Calculated properties

Crystal, Space group, System, Method, Remark, Result, expt.
Sc8C4N, R-3m, "Si_C defect (site 2 of 2), 6.25% Si-doped", DFT (LDA), "doubtful: the average over energy may be far from the value at the Fermi level itself, and can even change the other way", DOS within ~0.4 eV of E_F 0.650 states/eV per atom, -
Ta3V3RhNi, R3, -, PET-OMat-S (machine-learned potential), -, G_H 86.21 GPa; modulus of elasticity (Hill average) 225.9 GPa; max. Γ phonon freq. (computed cell) 328.1 cm^-1; ΔH_mix relative to V6RhNi (Pm-3) and Ta6RhNi (Pm-3) 28.20 meV per atom; VRH Poisson's ratio 0.310; polycrystalline longitudinal sound velocity 5.144 km/s, -
1T-platinum ditelluride, -, -, DFT (PBEsol), -, lattice parameter along the a axis 4.045 Å; lattice parameter c 5.151 Å, "a = 4.01, c = 5.201 Å (CdI2 type)"
Nb2VSe4(0 1 0) surface, C2/m, 3.4 Å thick film, DFT (LDA), not the ground state, electron work function 4.57 eV, -
Zr2Ti2As4TeSe3, C2, -, N12, -, DOS within ~0.4 eV of E_F 0.254 states/eV per atom, -
ZrSn2S4Se2, C2/m, "2D sheet, number of layers: 2", rVV10, -, calculated minimum direct band gap 0.879 eV, -
La2PdGa(1 1 0) surface, P4/mmm, 12.9 Å thick film, DFT (r2SCAN), -, nearest-neighbor distance averaged over all atoms 3.032 Å; z_max − z_min of the slab's atomic positions 10.57 Å; shortest interatomic contact 2.922 Å, -
Pt2SSe2Te, P21, "2D sheet, number of layers: 2", hybrid DFT (HSE06), -, calculated minimum direct band gap 2.010 eV; direction-averaged hole mass m_h (harmonic mean) 0.856 m0, -
Hf4PdCu, P4/mmm, -, PET-MAD-S 1.6 (machine-learned potential), -, elastic modulus C44 74.59 GPa; VRH Poisson's ratio 0.322; polycrystalline longitudinal sound velocity 3.716 km/s; isotropic aggregate V_S 1.905 km/s; elastic-constant Debye temperature T_D 238.6 K, -
MnAu5In, P4/mmm, "neutral In vacancy, 28-atom cell", DFT (r2SCAN), -, mean radial displacement of the defect's first coordination shell (positive outward) -0.041 Å; largest host-atom relaxation distance 0.041 Å, -
Sc5Ga2Sn, Fmmm, "Pb_Sn defect, site fraction 1/4", hybrid DFT (HSE06), -, DOS within ~0.4 eV of E_F 0.609 states/eV per atom, -
zinc metasilicate, R3c, -, RPA@r2SCAN, -, enthalpy of formation -2.35 eV/atom, ZnSiO3 (phase not stated): formation enthalpy = -1260 kJ/mol (298 K)
YNbSn(1 0 0) surface, P4/nmm, 4.2 Å thick film, HISS, -, calculated band gap 0.00 eV, -
Sc5SnTe5(1 0 0) surface, C2/m, 6.1 Å thick film, r2SCAN+SOC, doubtful: it includes the strain energy of another functional's geometry, surface energy σ 1.08 J m⁻², -
BaCo2O3, P2/m, -, hybrid DFT (HSE06), -, mean atomic volume 14.7 Å3/atom, -
Hf3S2SeTe3, Cm, "neutral Te vacancy (site 3 of 3), 27-atom cell", r2SCAN+D3(BJ), -, mean radial displacement of the defect's first coordination shell (positive outward) 0.318 Å; largest host-atom relaxation distance 0.331 Å, -